First-principles data

Crystal, Space group, System, Theory, Surface energy [J/m²]
ScZr3Cu4, P4/mmm, "(110) surface, 4.5 Å film", DFT-PBEsol, 1.67